Calculations on a Bi atom occupying a C lattice site (BiC) in 3C-SiC [F-43m, #216] (charge state +1, free-carrier scattering neglected) with PBEsol (partly with r2SCAN force constants) + T-matrix and Boltzmann transport (remark: the same calculation in r2SCAN missed its lab check on dopants that give free carriers; the defect's scattering is probably a little low) yield a phononic thermal conductivity at room temperature with 1 × 10¹⁷ defects per cubic centimeter of 479 W m⁻¹ K⁻¹, a lattice thermal conductivity at room temperature for a defect concentration of 1 × 10¹⁸ cm⁻³ of 454 W m⁻¹ K⁻¹, a lattice thermal conductivity at room temperature for a defect concentration of 1 × 10¹⁹ cm⁻³ of 345 W m⁻¹ K⁻¹ and a kph (300 K, defect conc. 1e20 cm⁻³) of 141 W m⁻¹ K⁻¹.
With transition-state theory on rev-vdW-DF2 with r2SCAN+rVV10's prefactor, we obtain for an adsorbed Co monomer on graphene (remark: the same calculation in r2SCAN+rVV10 missed its lab check on barriers; functionals disagree on its spin) a single-path hopping rate in the most favorable direction at 25 °C of 660000 s⁻¹, a single-path hopping rate in the most favorable direction at 100 °C of 1.5e+07 s⁻¹, a single-path hopping rate in the most favorable direction at 250 °C of 5.5e+08 s⁻¹ and a single-path hopping rate in the most favorable direction at 400 °C of 4e+09 s⁻¹.
With r2SCAN-D4/SMD//B3LYP-D4, we obtain for the Si–O bond-breaking reaction SiF3-OGe(OH)3 + F⁻ in water (SiGe oxide cluster model) (1 M etchant, 3 more waters treated explicitly, associative channel) (remark: this method missed its lab check) a free energy of the pre-reaction complex with respect to the isolated reactants at 25 °C of 2.2 kJ/mol, a G_rel of the 1st intermediate (adduct, T = 25 °C, referenced to separated reactants) of -45.2 kJ/mol, a ΔG of TS2 vs. separated reactants (Si–O formation, 25 °C) of -24.4 kJ/mol, a Gibbs free energy of the second intermediate (adduct) relative to the separated reactants at 25 °C of -33.0 kJ/mol, a ΔG‡ of TS3 (step with 3 H transfers) with respect to the separated reactants at 25 °C of -16.2 kJ/mol and a Gibbs free energy of the third intermediate (adduct) relative to the separated reactants at 25 °C of -17.6 kJ/mol.
Calculations on decomposition of adsorbed SiH3SiH2SiH2 to adsorbed SiH2SiH2 and adsorbed SiH3 on Co/Si-terminated CoSi(100) with harmonic transition-state theory on RPBE//rev-vdW-DF2 (remark: an adsorbate has partly split) yield a log10 of the forward rate constant in s⁻¹ at 200 °C of 8.1, a log10 of the forward rate constant in s⁻¹ at 300 °C of 8.9 and a log10 of the forward rate constant in s⁻¹ at 400 °C of 9.5.
Calculations on aqueous acid attack by H3O⁺ on cluster-modeled SiO2 (SiF3-OSiH3) with hydrolytic Si-O bond rupture (1 M etchant, 3 more waters treated explicitly, associative channel) with ωB97M-V/SMD//B3LYP-D4 (remark: this method missed its lab check; probably too high, as the hydronium must stay beside the bond) yield an Eel(INT3, adduct) − Eel(separated reactants) of -10.4 kJ/mol, a ΔE_elec of TS4 (Si–O cleavage) vs. separated reactants of -2.1 kJ/mol and a relative electronic energy of the product complex (separated reactants set to zero) of -8.5 kJ/mol.
Calculations on the gas-phase MoOCl4 + AlH3 ligand-exchange product complex before dissociation into MoH(O)Cl3 and AlH2Cl (in the singlet electronic state) with ωB97X-V yield a Hirshfeld partial charge summed over the first reactant's atoms of -0.17 e.
Calculations on Zr on Cu's site at the top of the slip by 1/2[1-10] on (110) in Cu [Fm-3m, #225] with RPBE on r2SCAN geometries (remark: not checked against measurements; the reference site may not be converged) yield a ΔE_seg (site adjacent to the fault plane, nearest position, negative = segregation favored) of -0.265 eV.
Calculations on a C atom (in C3H9Si; bonded to 3 H and Si) of reacted SiMe3Cl (split into C3H9Si (on Ru) and Cl (on Ru)) on clean Ru(0001) (surface coverage 0.99 nm⁻²) with r2SCAN+rVV10 (remark: other products may be lower) yield a minimum C–H bond length of 1.09 Å, a longest C–H bond length of 1.10 Å, a bonded C–Si distance of 1.89 Å and a perpendicular height above the outermost heavy atom of the adsorbate-free substrate of 3.4 Å.
With PBEsol + non-self-consistent spin-orbit coupling on rescaled r2SCAN geometries, we obtain for a free-standing 1.33 nm diameter [0001] nanowire of WC [P-6m2] (38 atoms per repeat, as W19C19, 300 K, current along the wire) (remark: not checked against measurements; partly reconstructed from the ideal cut; functionals differ widely on its moments; the k-mesh may miscount a channel) a ballistic conductance for a Fermi level shift of -0.2 eV of 10.4 G₀, a ballistic conductance for a Fermi level shift of -0.1 eV of 9.94 G₀, a ballistic conductance for a Fermi level shift of +0.1 eV of 11.1 G₀ and a ballistic conductance for a Fermi level shift of +0.2 eV of 10.5 G₀.
With rev-vdW-DF2, we obtain for CH3CHC(O)CHCCC* + O* → CH2CHC(O)CHCCC* + OH* on Ir(211) a C-H bond length in the transition state (breaking bond) of 1.32 Å, a hydrogen-oxygen distance in the activated complex (bond being formed) of 1.30 Å, a ν‡ (magnitude of the imaginary frequency, fixed slab) of 1229 cm^-1, a Q_ads^TS (Bader, net) of -1.56 e and a ZPVE correction to the forward barrier height of -0.14 eV.
With LAK on r2SCAN geometries, we obtain for an In atom (bonded to 6 O; 3.97 Å from the defect) at an O vacancy holding two H (charge 0; as two H on metals; the missing O was bonded to 3 In and 1 Zn; nearest metals Zn at 2.1 Å, In at 2.2 Å, In at 2.3 Å, In at 2.5 Å and Zn at 3.1 Å) in a-InGaZnO (In:Ga:Zn = 4:2:3) (remark: such values missed their lab check, which had only other elements; a learned potential made the glass) a ¹¹⁵In nuclear quadrupole coupling constant (C_Q) of -113 MHz.
With rev-vdW-DF2, we obtain for the band of the rock of CH3 bonded to N (the 3rd highest in wavenumber of 5 such; 2 modes per cell) at the reacting site after the step O-H* + SiMe2(NMe2)2 → O-SiMe(NMe2)2* + CH4 on α-cristobalite SiO2(101) surface with 4.9 single silanol groups per nm² (computational cell 1.6 nm² in area) (remark: such values missed their lab check in r2SCAN+rVV10; the product may have lower forms) an intensity-weighted centroid of the harmonic frequencies of 1141 cm^-1.
Calculations on low-density amorphous InGaZnO4 (5.24 g/cm³) with one O atom replaced by F (O site, d(Ga–O) = 1.80, 1.87 Å and d(Zn–O) = 1.95 Å in the defect-free cell) with DD-PBE0 (remark: a learned potential made the glass; not checked against measurements; one site in one model) yield a reaction energy ΔE for V_O (charge 0) + ½F2 → filled site (charge +1) with EF at the conduction band minimum (negative if favourable) of -3.76 eV and a reaction energy ΔE for V_O (charge +2) + ½F2 → filled site (charge +1) with EF at the conduction band minimum (negative if favourable) of -4.55 eV.
Calculations on the decomposition of chemisorbed or physisorbed AlH3F to surface-bound AlH3 and F on Al/Rh-terminated RhAl(110) with harmonic transition-state theory on rev-vdW-DF2 (remark: this method missed its lab check on barriers) yield a log10 of the forward rate constant in s⁻¹ at 200 °C of 0.8, a log10 of the forward rate constant in s⁻¹ at 300 °C of 3.0, a log10 of the forward rate constant in s⁻¹ at 400 °C of 4.6 and a 300 °C reverse rate constant per site at unit coverages, log10(k/s⁻¹) of 10.0.
With ωB97M-V//ωB97X-D3(BJ), we obtain for gaseous WCl5(NHMe2) (name: pentachloro(dimethylamine)tungsten) a W(5d) character of the hole left by vertical ionisation of 64 %, a Cl(3p) character of the hole left by vertical ionisation of 33 % and a hole-orbital RMS radius (vertical ionisation) of 1.7 Å.
Calculations on the gas-phase dissociation MoH(CO)2 → Mo(CO)2 + H with CCSD(T)//ωB97X-D3(BJ) (remark: not checked against measurements; some of this molecule's thresholds have a large triples correction; a ground state's spin is unsure) yield an energy required to break the bond at T = 0 K of 2.82 eV.